[rev-vdW-DF2] CH(SiCl)CHCHCHCH ring adsorbed on Co/Si-terminated CoSi(100): d(Cl_ads–Co_surf), shortest = 2.50 angstrom, d(Si_ads–Co_surf), shortest = 2.27 angstrom, shortest Si(adsorbate)–Si(surface) bond length = 2.64 angstrom, d(C_ads–Co_surf), shortest = 2.12 angstrom, intramolecular Cl–Si bond length of the adsorbed species = 2.25 angstrom, intramolecular Si–C bond length of the adsorbed species = 1.95 angstrom